Computed values

Q: What does r²SCAN on HSE06 geometries give for the vanadium interstitial in germanium (Ge) (at the measured lattice, charge +2, spin 3/2, about Td symmetry, nucleus: Ge with 4 Ge at 2.44 Å, 5.02 Å from the atom with the most spin, mean of 4 alike) (remark: the isotropic part lacks core polarization)?
A: The isotropic ⁷³Ge hyperfine coupling a is -4.40 MHz and the axial ⁷³Ge hyperfine coupling b (A∥ = a + 2b) is -0.26 MHz.